compound, space group, case, method, max. long-lived d moment (PM state) [μ_B], maximum instantaneous local moment of a d shell [μ_B], QP mass enhancement
Ga₂V₂O₇, C2/m, "(010)-oriented surface, film thickness 8.5 Å", PBEsol+DMFT, 0.768, 1.606, 2.468